## Mo2CuGa (Pmmm, No. 47), in the V2CuGa lattice
optPBE-vdW results
density of states within about 0.2 eV of the Fermi energy: 0.530 states/eV per atom
average band velocity magnitude at EF: 5.535 10⁵ m/s

## Sc3GaAl2N6 (P-3m1)
DFT (PBEsol) results
effective mass of electrons: 0.40 m_0

## PdF4 (Fdd2, No. 43), +1.6% biaxial strain parallel to (001)
HISS results
calculated minimum direct band gap: 3.949 eV

## RuSi (Pnma, No. 62), in the NiSi lattice
DFT (PBEsol) results
density of states within about 0.2 eV of the Fermi energy: 0.653 states/eV per atom

## Y6C2NO3 (C2/m, No. 12)
SevenNet-0 (machine-learned potential) results
volume: 15.1 A^3/atom

## Sb2STeSe (P2/m, No. 10)
SOGGA11-X results
calculated electronic band gap: 1.49 eV

## CuRhPt4Al6 (I4/mmm, No. 139)
PET-OMat-S (machine-learned potential) results
lowest optical phonon frequency at Γ (imaginary shown as negative): 41.69 1/cm

## ZrCoNiZn (F-43m, No. 216), [111] axis strained uniaxially by +0.5%
DFT (PBEsol) results
remark: without LO-TO splitting
ω_max(Γ): 233 1/cm